First-principles data

LiGdOSe (P4/nmm, #129)
functional: r2SCAN
elongation of the equilibrium morphology: 1
equilibrium crystal shape (ECS) flatness: 1.24
surface energy weighted by Wulff facet area fractions: 0.72 J m⁻²
energy of formation for a particle 5 nanometres in size: -2.502 eV atom⁻¹

Ta₈Nb₂Hg₄C₅ (P3̄m1, #164)
functional: r2SCAN
elongation of the equilibrium morphology: 1
equilibrium crystal shape (ECS) flatness: 7.68
percentage of total facet area from the dominant form in the equilibrium morphology: 80 %
surface energy weighted by Wulff facet area fractions: 0.65 J m⁻²
energy of formation for a particle 5 nanometres in size: -0.353 eV atom⁻¹
particle sphericity from the Wulff construction: 0.49

Ti2TcCo (Fm-3m)
functional: r2SCAN
elongation of the equilibrium morphology: 1
equilibrium crystal shape (ECS) flatness: 1
surface energy weighted by Wulff facet area fractions: 2.82 J m⁻²
energy of formation for a particle 5 nanometres in size: -0.212 eV atom⁻¹
particle sphericity from the Wulff construction: 0.98

Eu2AsSe (P4/mmm)
functional: r2SCAN+rVV10
elongation of the equilibrium morphology: 1.01
equilibrium crystal shape (ECS) flatness: 1
percentage of total facet area from the dominant form in the equilibrium morphology: 67 %
surface energy weighted by Wulff facet area fractions: 0.69 J m⁻²
energy of formation for a particle 5 nanometres in size: -1.714 eV atom⁻¹
particle sphericity from the Wulff construction: 0.81

CrB-type LaGa
functional: r2SCAN
elongation of the equilibrium morphology: 1.08
equilibrium crystal shape (ECS) flatness: 1.45
percentage of total facet area from the dominant form in the equilibrium morphology: 44 %
surface energy weighted by Wulff facet area fractions: 0.77 J m⁻²
energy of formation for a particle 5 nanometres in size: -0.506 eV atom⁻¹
particle sphericity from the Wulff construction: 0.87

GdCuOSe (P4/nmm, #129)
functional: r2SCAN
elongation of the equilibrium morphology: 1
equilibrium crystal shape (ECS) flatness: 1.34
surface energy weighted by Wulff facet area fractions: 0.67 J m⁻²
energy of formation for a particle 5 nanometres in size: -2.048 eV atom⁻¹
particle sphericity from the Wulff construction: 0.84

CsGdTe₄ (P4/nbm, #125)
functional: r2SCAN+rVV10
elongation of the equilibrium morphology: 1
equilibrium crystal shape (ECS) flatness: 1.2
percentage of total facet area from the dominant form in the equilibrium morphology: 38 %
surface energy weighted by Wulff facet area fractions: 0.43 J m⁻²
energy of formation for a particle 5 nanometres in size: -0.997 eV atom⁻¹
{001} Wulff area fraction: 28 %

Gd2Sb (I4/mmm)
functional: r2SCAN+rVV10
elongation of the equilibrium morphology: 1.09
equilibrium crystal shape (ECS) flatness: 1
surface energy weighted by Wulff facet area fractions: 1.00 J m⁻²
energy of formation for a particle 5 nanometres in size: -0.791 eV atom⁻¹
particle sphericity from the Wulff construction: 0.94
{001} Wulff area fraction: 14 %

AuRhF₆ (R3̄, #148)
functional: r2SCAN
elongation of the equilibrium morphology: 1.17
equilibrium crystal shape (ECS) flatness: 1
percentage of total facet area from the dominant form in the equilibrium morphology: 100 %
surface energy weighted by Wulff facet area fractions: 0.18 J m⁻²
energy of formation for a particle 5 nanometres in size: -1.409 eV atom⁻¹
particle sphericity from the Wulff construction: 0.80